Simulation summary

When the elementary step NH3(ads) + O(ads) → NH2(ads) + OH(ads) on the Al-terminated (110) surface of Al3Ta is calculated with RPBE//rev-vdW-DF2, the activation barrier from the separately adsorbed reactants is 0.46 eV. We ran r2SCAN+rVV10//rev-vdW-DF2 on the reaction of adsorbed cyclo[CH(O)CH2CH2CHCHCH2CH2CH] with adsorbed O to adsorbed cyclo[CCH2CH2CH(O)CHCH2CH2CH] and OH on Rh(111) (remark: the same calculation in rev-vdW-DF2 missed its lab check; the slab's lower magnetic state isn't used) and found that its activation barrier from the separately adsorbed reactants is 1.22 eV. We ran RPBE//rev-vdW-DF2 on the reaction Ru(dmpd)* + H* → Ru* + Hdmpd* on Ru(10-15) (Hdmpd: 2,4-dimethyl-1,3-pentadiene, dmpd: 2,4-dimethylpentadienyl) (remark: the saddle is only one stage's, and another may be higher; DFT didn't follow the whole path) and found that its activation barrier from the separately adsorbed reactants is 1.32 eV. When the reaction AlH3Cl* + CoCl* → AlH2Cl* + CoHCl* on the Al/Co-terminated CoAl(110) surface is calculated with optB88-vdW//rev-vdW-DF2 (remark: the same calculation in rev-vdW-DF2 missed its lab check; the program warned about an electronic state), the activation barrier from the separately adsorbed reactants is 1.43 eV. When the reaction IrCl(CO)3* + AlH2* → Ir(CO)3* + AlH2Cl* on the Al/Ir-terminated IrAl(110) surface is calculated with rev-vdW-DF2 (remark: this method missed its lab check; a bond is so stretched that an adsorbate may be little more than its pieces; the barrier may be far too high, as the path may not begin at the reactant's lowest pose; only an estimate, as no saddle converged), the activation barrier from the separately adsorbed reactants is 0.90 eV. We ran RPBE//rev-vdW-DF2 on the reaction H2O* + O* → 2 OH* on Al-terminated γ-TiAl(110) and found that its activation barrier from the separately adsorbed reactants is 0.02 eV. When the Langmuir–Hinshelwood step N2H4* + Br* → NH2NH* + HBr* on the (110) surface of Mo precovered with 5.3 Br per nm² (surface cell area 1.12 nm²) is calculated with rev-vdW-DF2 (remark: this method missed its lab check on clean surfaces' barriers; the layer rearranges into a higher form than its reference, and a lower one may exist; a lower minimum lies just before the saddle), the activation barrier from the separately adsorbed reactants is 1.76 eV. When the reaction of adsorbed cyclo[CCH(O)CH2CH2CCHCH2CH2] with adsorbed O to adsorbed cyclo[CCH(O)CH2CH2CCHCH2CH] and OH on Ir(111) is calculated with optB88-vdW//rev-vdW-DF2 (remark: the same calculation in rev-vdW-DF2 missed its lab check), the activation barrier from the separately adsorbed reactants is 1.02 eV. We ran RPBE//rev-vdW-DF2 on the elementary step H2O(ads) + I(ads) → HI(ads) + OH(ads) on the Al-terminated (110) surface of Al3Ti (remark: a lower minimum lies just before the saddle) and found that its activation barrier from the separately adsorbed reactants is 0.74 eV. When the AlH(CH3)2* + RuF5* → AlH(CH3)2F* + RuF4* step on the (100) surface of RuAl with Al termination is calculated with RPBE//rev-vdW-DF2, the activation barrier from the separately adsorbed reactants is 0.62 eV. When the surface reaction Ti(NH)Cl4(ads) + H(ads) → Ti(NH)Cl3(ads) + HCl(ads) on N/Ti-terminated TiN(100) is calculated with r2SCAN+rVV10//rev-vdW-DF2 (remark: the same calculation in rev-vdW-DF2 missed its lab check; only an estimate, as no saddle converged; a reactant or product has no intact minimum), the activation barrier from the separately adsorbed reactants is 1.73 eV. We ran rev-vdW-DF2 on the reaction step ScCl3* + Al(CH3CH(CH2)CH3)3* → ScCl2* + Al(CH3CH(CH2)CH3)3Cl* on Al3Sc(111) with both Al and Sc in the terminating layer (remark: this method missed its lab check; only an estimate, as no saddle converged) and found that its activation barrier from the separately adsorbed reactants is 1.11 eV.